We ran PBEsol on Ag substituting for Zn (next to 4 Al, 4 Ta and 4 Zn) in Ta2Zn3Al3 (Pmmm) (1 in 12) and found that its substitution energy is 0.16 eV.
We ran HSE06 on the (010) surface of SrCuInSe3 (P21/m) (6.1 Å film) and found that its ionization energy is 4.96 eV.
We ran HSE06 on a Zr(Hf) center (site 2 of 2) in rhombohedral HfAs (R3m, No. 160) (1/14 substitution) and found that its substitution energy is -0.45 eV.
When a neutral v(S) center (site 5 of 5) in rhombohedral HgCd6S5Se2 (R3m, No. 160) (42-site supercell) is calculated with HSE06, the mean outward shift of the defect site's first shell of neighbours is -0.230 Å and the largest shift of a host atom is 0.630 Å.
When a (100) slab of tetragonal Zn2Rh5Ti (I4/mmm, No. 139) (t_film = 5.9 Å) is calculated with LDA, the density of states within about 0.2 eV of the Fermi level is 1.098 states/eV per atom.
When a (001) slab of orthorhombic BeRbF3 (P2_12_12_1, No. 19) (t_film = 18.8 Å) is calculated with HSEsol, the computed smallest direct gap is 8.425 eV.
We ran HSE06 on a neutral Cr(Ca) center in monoclinic Cr3Ca2O8 (C2/m, No. 12) (26-site supercell, all Δμ = 0 relative to the elemental phases) (remark: doubtful: it includes the strain energy of another functional's geometry) and found that its formation energy is 3.08 eV.
When a neutral Cl vacancy in Cs2HfF4Cl2 (C2/m) (36-atom cell) is calculated with HSEsol (remark: doubtful: differences from other cells or methods may come from unequal k-meshes, smearings or other settings), the largest spin moment on one atom is 0.129 μB.
In the lab, Hf3N4 (I-43d) shows a band gap of 1.8 eV (cubic (c-Hf3N4)). When c-hafnium(IV) nitride is calculated with SCAN+rVV10, the computed widest gap near the Fermi level is 1.357 eV and the computed gap between filled and empty levels is 1.357 eV.
When a (11-20) slab of rhombohedral La2SbSe (R-3m, No. 166) (t_film = 11.1 Å) is calculated with PBEsol, the density of states within about 0.2 eV of the Fermi level is 0.507 states/eV per atom.
When tetragonal RhCa2 (I4/mcm, No. 140) is calculated with N12, the density of states within about 0.4 eV of the Fermi level is 0.607 states/eV per atom.
We ran PET-OMat-S (machine-learned potential) on tetragonal AgNi2Zr2 (P4/mbm, No. 127) and found that its formation energy is -0.39 eV per atom.
When a (110) slab of tetragonal ZrHfCSi (P4/mmm, No. 123) (t_film = 7.5 Å) is calculated with PBEsol, the computed band gap is 0.00 eV.
We ran PBEsol+DMFT on a (100) slab of monoclinic In3Ni7 (C2/m, No. 12) (t_film = 6.5 Å) and found that its largest lasting moment of a d shell in the paramagnet is 0.385 μB, its largest instantaneous moment of a d shell is 1.003 μB and its mass enhancement of the quasiparticles is 2.100.
Experiment gives CdGeAs2 (I-42d) a band gap of 0.55 eV (chalcopyrite). When chalcopyrite cadmium germanium arsenide is calculated with PBE0, the computed widest gap near the Fermi level is 0.940 eV and the computed gap between filled and empty levels is 0.940 eV.
We ran LDA on a neutral Rb vacancy in RbMg4P2As (P4/mmm) (32-atom cell) and found that its computed widest gap near the Fermi level is 1.156 eV and its computed gap between filled and empty levels is 0.000 eV.
When a Sb(P) center in orthorhombic Au2BaP4 (Fddd, No. 70) (1/16 substitution) is calculated with r2SCAN, the substitution energy is 0.56 eV.
When Ta2SnO6 (C2/m) is calculated with MACE-MPA-0 (machine-learned potential), the formation energy is -2.65 eV per atom.
We ran DD-r²SCANH on triclinic In3ZnAsTe4 (P1, No. 1) and found that its computed widest gap near the Fermi level is 1.621 eV and its computed gap between filled and empty levels is 1.621 eV.
We ran MACE-MPA-0 (machine-learned potential) on a (001) slab of orthorhombic Ga2CoTi (Cmcm, No. 63) (t_film = 9.2 Å) and found that its surface energy is 1.71 J/m².
When rhombohedral AlGa3N2P2 (R3m, No. 160) is calculated with HSE06, the density of states within about 0.2 eV of the Fermi level is 0.032 states/eV per atom.
When a (110) slab of ThSi2-type yttrium disilicide (t_film = 8.3 Å) is calculated with PET-OMAD-S (machine-learned potential), the surface energy is 0.87 J/m².
When a (11-20) slab of wurtzite magnesium sulfide (t_film = 14.1 Å) is calculated with HSE06, the electron affinity is 2.66 eV.
We ran r²SCAN-L on monoclinic SnAg2MgSe4 (C2, No. 5) and found that its onset of strong absorption (10 per μm) is 1.699 eV, its reflectance at 589 nm is 25.99 %, its refractive index at 589 nm is 2.518, its extinction coefficient at 589 nm is 1.111, its refractive index at 193 nm is 2.111 and its extinction coefficient at 193 nm is 1.727.